Calculated properties

With LAK on r2SCAN geometries, we obtain for an O atom (bonded to 2 In, 1 Ga and 1 Zn; 3.22 Å from the defect) at interstitial H (charge -1; as a hydroxyl; nearest metals Ga at 2.4 Å, In at 2.5 Å, In at 2.8 Å, In at 3.2 Å and Zn at 3.3 Å) in InGaZnO4 quenched into the amorphous state at 3 K ps⁻¹ (remark: such values missed their lab check; a learned potential made the glass; it may ionize in a larger cell; metals trap two of the electrons, and in HSE06 such forms are almost never as stable as charge +1; includes a lasting rearrangement of the glass; the sign means little, as η is near 1) a quadrupole coupling C_Q of ¹⁷O of 1.84 MHz.